Within r²SCAN, Sc4Mg3Au (P4/mmm) is found to have an interband imaginary permittivity ε″ at 0.5 eV of 42, an interband imaginary permittivity ε″ at 0.75 eV of 31, an interband imaginary permittivity ε″ at 1 eV of 20, an interband imaginary permittivity ε″ at 1.25 eV of 18, an interband imaginary permittivity ε″ at 1.5 eV of 19 and an interband imaginary permittivity ε″ at 2 eV of 16.

Within r²SCAN, Co$_2$NbScSb$_2$ (Pmn2$_1$, orthorhombic) is found to have an average Sc Bader charge of 1.51 e, an average Nb Bader charge of 1.18 e, an average Co Bader charge of -0.83 e and an average Sb Bader charge of -0.51 e.

CuRu$_5$Y$_6$ (Cmmm, orthorhombic) was studied in r²SCAN (remark: metallic, and in good metals electrons carry most of the heat), where its Pugh ratio (K/G) equals 2.39, its speed of longitudinal sound waves equals 4.72 km/s, its speed of sound (transverse waves) equals 2.44 km/s, its mean sound velocity v$_m$ equals 2.74 km/s, its Debye temp. equals 302 K and its minimum lattice thermal conductivity equals 0.73 W/mK.

Within r²SCAN, AlCa$_3$Ge$_2$ (Pnma, orthorhombic) is found to have an average Ca Bader charge of 1.34 e, an average Al Bader charge of 0.71 e and an average Ge Bader charge of -2.36 e.

Sc$_4$C$_2$BiP (P-6m2, hexagonal) was studied in r²SCAN, where its average interband ε₂ between 800 and 2500 nm equals 13.

Within r2SCAN+rVV10, Mn$_3$Cs$_2$Se$_4$ (Ibam, orthorhombic) is found to have a hole eff. mass (a direction) of 2.3 m_0, an effective hole mass parallel to b of 4.7 m_0 and a c-axis hole mass m$_h$,c of 14 m_0.

Within r2SCAN+rVV10, SbSeI (Pnma) is found to have a Pugh ratio (K/G) of 1.90, a speed of longitudinal sound waves of 2.51 km/s, a speed of sound (transverse waves) of 1.39 km/s, a mean sound velocity v$_m$ of 1.55 km/s, a Debye temp. of 146 K and a minimum lattice thermal conductivity of 0.29 W/mK.

Within r²SCAN, Cu$_2$La$_2$Si$_3$ (Cmcm, orthorhombic) is found to have an absorption cross section per unit volume of a small sphere in water from 400 to 700 nm of 13 μm²/μm³ and an absorption cross section per unit volume of a small sphere in water from 700 to 1350 nm of 4.6 μm²/μm³.

InAuMg$_2$S$_4$ (I-42m, tetragonal) was studied in r²SCAN, where its electron DOS effective mass equals 0.21 m_0, its N$_c$ at 300 K equals 2.4e+18 per cm³, its energy of the next conduction band above the lowest one equals 1.86 eV, its hole effective mass equals 1.4 m_0, its DOS effective mass m*$_{DOS}$ (holes) equals 4.4 m_0 and its effective valence band density of states (300 K) equals 2.3e+20 per cm³.

Within r²SCAN, Pd4In3Ga4 (Immm) is found to have a minimum palladium–gallium bond distance d$_{min}$ of 2.57 Å and a minimum palladium–indium bond distance d$_{min}$ of 2.73 Å.

Cu$_2$CeNaCl$_8$ (P-1, triclinic) was studied in r2SCAN+U shifted to the HSE06 gap, where its calculated blueshift of the absorption onset from the bandgap equals 0.12 eV, its direct absorption onset at α = 10 μm⁻¹ equals 0.98 eV and its ideal solar cell efficiency η (thickness L = 0.5 μm, direct absorption) equals 24.4 %.

La$_2$GeSb (Cmcm, orthorhombic) was studied in r2SCAN+rVV10, where its C44 equals 16.4 GPa, its C55 equals 73.2 GPa and its C66 equals 24.9 GPa.

RuLa$_2$Ge$_2$ (C2/m, monoclinic) was studied in r²SCAN, where its number of electrons in occupied 5d states per La atom equals 2.1, its centroid of the occupied La 5d PDOS (E$_F$ = 0) equals -1.96 eV, its number of electrons in occupied 4f states per La atom equals 0.2, its centroid of the occupied La 4f PDOS (E$_F$ = 0) equals -1.48 eV, its number of electrons in occupied 4d states per Ru atom equals 7.4 and its centroid of the occupied Ru 4d PDOS (E$_F$ = 0) equals -2.10 eV.

Within r²SCAN, Mg3Pt2In (Cmmm) is found to have a minimum magnesium–platinum bond distance d$_{min}$ of 2.79 Å, a minimum platinum–indium bond distance d$_{min}$ of 2.82 Å and a minimum magnesium–indium bond distance d$_{min}$ of 2.85 Å.

RhSi$_2$O$_{13}$P$_3$ (P321, trigonal) was studied in r²SCAN, where its rhodium electric field gradient (V$_{zz}$) equals 0.187 ×10²¹ V/m² and its η$_Q$(Rh) equals 0.00.

PbCaLi (P-6m2, hexagonal) was studied in r²SCAN, where its Ca 3d partial density of states at the Fermi level per eV per Ca atom equals 0.28, its Pb 6s partial density of states at the Fermi level per eV per Pb atom equals 0.007 and its Pb 6p partial density of states at the Fermi level per eV per Pb atom equals 0.65.